Simulation summary

formula & symmetry & functional & remark & result \\
\hline
Sc4IrAl3 & Pmmm, no. 47 & r2SCAN & - & stiffness coefficient c11 117 GPa; stiffness coefficient c12 84.9 GPa; stiffness coefficient c13 94.3 GPa; stiffness coefficient c22 189 GPa; stiffness coefficient c23 4.9 GPa; stiffness coefficient c33 208 GPa \\
Zr8Al2C3N3 & P-3m1, no. 164 & r2SCAN & - & ⟨V_Bader⟩(Zr) 13.1 Å3; ⟨V_Bader⟩(Al) 25.1 Å3; ⟨V_Bader⟩(C) 14.3 Å3; ⟨V_Bader⟩(N) 12.8 Å3 \\
Y6RhP2Se3 & C2/m & r2SCAN & - & imaginary part of the dielectric constant due to interband transitions at 3 eV 7.3; imaginary part of the dielectric constant due to interband transitions at 5 eV 8.5 \\
Cu4(PO4)3 & P-1, no. 2 & r2SCAN & - & ΔE to next VB (same spin) 0.00 eV \\
Li5ScSn6 & P2/m, no. 10 & r2SCAN & - & scandium 3d occupation number per atom 2.0; centre of gravity of the occupied Sc 3d states with respect to the Fermi energy -1.91 eV; tin 5s occupation number per atom 1.6; centre of gravity of the occupied Sn 5s states with respect to the Fermi energy -7.32 eV; tin 5p occupation number per atom 3.0; centre of gravity of the occupied Sn 5p states with respect to the Fermi energy -2.73 eV \\
TiMnB & P-62m, no. 189 & r2SCAN & - & bare plasma frequency ω_pl 3.72 eV; root-mean-square Fermi velocity 3.90 ×10⁵ m/s; resistivity–mean free path product (ρλ) 15.2 ×10⁻¹⁶ Ω m²; plasma frequency along the direction where it is lowest 1.74 eV; largest principal plasma frequency 5.96 eV; resistivity–mean free path product along the best axis 6.41 ×10⁻¹⁶ Ω m² \\
Ta7Nb2 & P-3m1 & r2SCAN & - & imaginary part of the dielectric constant due to interband transitions at 0.5 eV 37; imaginary part of the dielectric constant due to interband transitions at 0.75 eV 11; imaginary part of the dielectric constant due to interband transitions at 1 eV 8.2; imaginary part of the dielectric constant due to interband transitions at 1.25 eV 8.6; imaginary part of the dielectric constant due to interband transitions at 1.5 eV 8.1; imaginary part of the dielectric constant due to interband transitions at 2 eV 7.2 \\
GaPoI & Pnnm, no. 58 & r2SCAN+rVV10 & - & electric field gradient V_zz at I 55.2 ×10²¹ V/m²; I-site field-gradient asymmetry parameter 0.08; I quadrupolar coupling magnitude 918 MHz; frequency of the uppermost I NQR line 275 MHz \\
RbMnZnH6 & P-6m2, no. 187 & r2SCAN & - & total magnetic moment per atom 0.00 Bohr magnetons per atom \\
Ba2MnP2 & Ibam, no. 72 & r2SCAN+rVV10 & - & electron effective mass 0.47 m0 \\
SrPd7Sn2P2 & C2/m, no. 12 & r2SCAN & - & CIELAB lightness 75; CIELAB a* -1; b* 8; C* 8 \\
BGSe & Pmn21, no. 31 & r2SCAN+rVV10 & - & barium 5p occupation number per atom 6.0; occupied Ba 5p band centre relative to the VBM -12.93 eV; gallium 4s occupation number per atom 1.0; occupied Ga 4s band centre relative to the VBM -7.07 eV; gallium 4p occupation number per atom 1.7; selenium 4p occupation number per atom 4.6 \\
BaMg2AgGa & I4mm, no. 107 & r2SCAN & - & Ga quadrupolar coupling magnitude 18.1 MHz; frequency of the uppermost Ga NQR line 9.05 MHz \\
Dy2CdGe2 & P4/mbm, no. 127 & r2SCAN & - & bare plasma frequency ω_pl 2.94 eV; root-mean-square Fermi velocity 5.08 ×10⁵ m/s; resistivity–mean free path product (ρλ) 30.6 ×10⁻¹⁶ Ω m²; plasma frequency along the direction where it is lowest 2.62 eV; largest principal plasma frequency 3.48 eV; resistivity–mean free path product along the best axis 20.2 ×10⁻¹⁶ Ω m² \\
Ti2NbP2 & P4/mbm, no. 127 & r2SCAN & - & hyperbolic spectral bandwidth Δ(ħω) 0.00 eV; average interband ε₂ between 800 and 2500 nm 44 \\
KErCl4 & C2/c & HSE06 & 4f levels left out & calculated band-gap energy 6.43 eV \\